Calculated properties

The (100) surface of Mn3Co (I4/mmm) (3.5 Å film) was studied in PBEsol, where its surface energy equals 3.4 J m-2.
The (11-20) surface of MgLaSc2Pd4 (R-3m) (4.6 Å film) was studied in PET-OMAD-S (machine-learned potential), where its surface energy equals 1.1 J m-2.
Mn2Ga5(100) surface (P4/mbm, no. 127) (4.3 Å thick layer) was studied in PBEsol, where its surface energy equals 1.4 J m-2.
Within vdW-DF-C09, the (11-20) surface of Zr6AlN (R-3) (12.6 Å film) (remark: doubtful: it includes the strain energy of another functional's geometry) is found to have a surface energy of 2.2 J m-2.
NbRuGe(11-20) surface (P-6m2, no. 187) (4.2 Å thick layer) was studied in PBEsol, where its surface energy equals 2.3 J m-2.
The (110) surface of BiNbO4 (Cmc21) (7.6 Å film) was studied in r2SCAN, where its surface energy equals 0.5 J m-2.
Within LDA, CrAs2(010) surface (Cmc21, no. 36) (5.7 Å thick layer) (remark: doubtful: it includes the strain energy of another functional's geometry) is found to have a surface energy of 1.3 J m-2.
Within r2SCAN+D3(BJ), KLi2F3(100) surface (I4/mmm, no. 139) (9.4 Å thick layer) is found to have a surface energy of 0.7 J m-2.